First-principles data

## Ti<sub>8</sub>Si<sub>2</sub>C<sub>3</sub>N<sub>3</sub> [P-3m1]
DFT (r2SCAN) results
average Bader volume per Ti atom: 8.4 Å³
average Bader volume per Si atom: 20.3 Å³
average Bader volume per C atom: 12.3 Å³
average Bader volume per N atom: 11.4 Å³

## BaCa<sub>2</sub>Ag<sub>9</sub> [R-3m]
DFT (r2SCAN) results
plasma frequency: 3.86 eV
rms electron group velocity at E<sub>F</sub>: 5.88 ×10⁵ m/s
product of electrical resistivity ρ and carrier mean free path λ: 22.3 ×10⁻¹⁶ Ω m²
smallest intraband plasma frequency: 3.52 eV
ω<sub>p</sub>,max: 4.46 eV
product of resistivity and electron mean free path along the most favourable axis: 18.2 ×10⁻¹⁶ Ω m²

## Pd<sub>6</sub>Pt<sub>5</sub>Cu [Cmmm]
DFT (r2SCAN) results
resistivity–mean free path product along the worst axis: 9.07 ×10⁻¹⁶ Ω m²

## Cu6AmO8Cl [Fm-3m]
hybrid DFT (HSE06) results
calculated E<sub>g</sub>: 0.3 eV